First-principles data

Within DFT (r2SCAN), an In atom (with a share of the trapped electrons; neighbours O at 2.09, 2.22, 2.25 and 2.26 Å; nearest metal In at 2.68 Å; 2.05 Å from the defect) at an O vacancy (charge 0; the missing O was bonded to 3 In and 1 Ga; nearest metals In at 1.5 Å, In at 2.1 Å, In at 2.4 Å, Ga at 2.8 Å and In at 3.7 Å) in InGaZnO4 quenched into the amorphous state at 270 K ps⁻¹ (remark: a learned potential made the glass) is found to have a defect-induced increase in the s-electron population of the atom's sphere of 0.17.